Crystal & Case & Method & Remark & Result \\
\hline
amorphous InGaZnO4 & In atom (neighbours O at 2.06, 2.19, 2.20 and 2.20 Å; nearest metal Zn at 3.00 Å; 2.22 Å from the defect) with the most spin in its sphere at an O vacancy (charge +1; the missing O was bonded to 1 In and 3 Zn; nearest metals Zn at 1.9 Å, Zn at 2.0 Å, In at 2.2 Å, Zn at 2.4 Å and Ga at 3.4 Å) & DFT-r2SCAN & a learned potential made the glass; it may ionize in a larger cell; this form is never the stable one in HSE06 & s contribution to the local spin moment in the PAW sphere 0.145 electrons; p-orbital spin population in the atom's PAW sphere 0.046 electrons; d-projected spin population within the atomic PAW sphere 0.001 electrons \\
a-Ga-Zn-O (cation ratio Ga:Zn = 1:1) & Ga atom (neighbours O at 1.81, 1.83, 1.86 and 1.88 Å; nearest metal Ga at 3.00 Å; 4.43 Å from the defect) at an O vacancy (charge +1; the missing O was bonded to 3 Ga; nearest metals Ga at 1.9 Å, Ga at 2.3 Å, Zn at 2.8 Å, Ga at 3.0 Å and Zn at 3.4 Å) & HSE06 on r2SCAN geometries & a learned potential made the glass; this form is never the stable one in HSE06 & s contribution to the local spin moment in the PAW sphere 0.005 electrons; p-orbital spin population in the atom's PAW sphere 0.004 electrons; d-projected spin population within the atomic PAW sphere 0.001 electrons \\
amorphous oxide with a metal composition of In:Ga:Zn = 1:3:2 & O atom (neighbours Ga at 1.84 Å (which has 4 O), Ga at 1.88 Å (3 O), Zn at 2.00 Å (4 O); 2.92 Å from the defect) at an O vacancy (charge +1; the missing O was bonded to 2 Ga and 2 Zn; nearest metals Zn at 1.6 Å, Ga at 1.8 Å, Ga at 2.3 Å, Zn at 2.4 Å and Ga at 3.4 Å) & DFT-r2SCAN & a learned potential made the glass; this form is never the stable one in HSE06 & s contribution to the local spin moment in the PAW sphere 0.006 electrons; p-orbital spin population in the atom's PAW sphere 0.052 electrons \\
amorphous oxide with a metal composition of In:Ga:Zn = 1:3:6 & O atom (neighbours Ga at 1.85 Å (which has 4 O), Zn at 1.93 Å (4 O), Zn at 1.98 Å (4 O); H at 2.18 Å; 2.18 Å from the defect) at interstitial H (charge 0; as H on metal; nearest metals Zn at 1.8 Å, Zn at 1.8 Å, Ga at 2.9 Å, Ga at 2.9 Å and Zn at 3.2 Å) & LAK on r2SCAN geometries & a learned potential made the glass; the structure isn't a minimum in HSE06; this form is never the stable one in HSE06 & s contribution to the local spin moment in the PAW sphere 0.007 electrons; p-orbital spin population in the atom's PAW sphere 0.194 electrons \\
amorphous oxide with a metal composition of In:Ga:Zn = 3:1:2 & O atom (neighbours Zn at 1.97 Å (which has 3 O), Zn at 1.99 Å (4 O), In at 2.18 Å (6 O), In at 2.26 Å (6 O); 3.05 Å from the defect) at an O vacancy (charge +1; the missing O was bonded to 3 In and 1 Zn; nearest metals Zn at 1.7 Å, In at 2.1 Å, In at 2.4 Å, In at 2.7 Å and In at 3.4 Å) & LAK on r2SCAN geometries & a learned potential made the glass; it may ionize in a larger cell; this form is never the stable one in HSE06 & s contribution to the local spin moment in the PAW sphere 0.007 electrons; p-orbital spin population in the atom's PAW sphere 0.049 electrons \\
a-Ga$_2$O$_3$ & O atom (neighbours Ga at 1.87 Å (which has 3 O), Ga at 1.88 Å (4 O), Ga at 1.89 Å (4 O); 3.4 Å from the defect) at an O vacancy holding one H (charge 0; as H on metal; the missing O was bonded to 3 Ga; nearest metals Ga at 1.7 Å, Ga at 1.9 Å, Ga at 2.5 Å, Ga at 3.3 Å and Ga at 3.3 Å) & LAK on r2SCAN geometries & a learned potential made the glass; this form is never the stable one in HSE06 & s contribution to the local spin moment in the PAW sphere 0.009 electrons; p-orbital spin population in the atom's PAW sphere 0.056 electrons \\
a-In-Zn-O (cation ratio In:Zn = 1:3) & O atom (neighbours Zn at 1.97 Å (which has 4 O), Zn at 1.99 Å (4 O), Zn at 2.00 Å (4 O), Zn at 2.17 Å (5 O); 2.41 Å from the defect) at interstitial H (charge 0; as H on metal; nearest metals Zn at 1.8 Å, Zn at 1.8 Å, Zn at 2.4 Å, Zn at 3.0 Å and Zn at 3.1 Å) & HSE06 on r2SCAN geometries & a learned potential made the glass; the structure isn't a minimum in HSE06; this form is never the stable one in HSE06 & s contribution to the local spin moment in the PAW sphere 0.005 electrons; p-orbital spin population in the atom's PAW sphere 0.172 electrons \\
amorphous oxide with a metal composition of In:Ga:Zn = 1:1:4 & In atom (neighbours O at 2.10, 2.14, 2.15, 2.16 and 2.36 Å; nearest metal In at 3.23 Å; 3.93 Å from the defect) at an O vacancy holding one H (charge 0; as H on metal; the missing O was bonded to 2 In and 2 Zn; nearest metals In at 1.9 Å, In at 2.2 Å, Zn at 2.3 Å, Zn at 2.5 Å and In at 3.5 Å) & LAK on r2SCAN geometries & a learned potential made the glass; it may ionize in a larger cell; this form is never the stable one in HSE06 & s contribution to the local spin moment in the PAW sphere 0.001 electrons; p-orbital spin population in the atom's PAW sphere 0.000 electrons; d-projected spin population within the atomic PAW sphere 0.000 electrons \\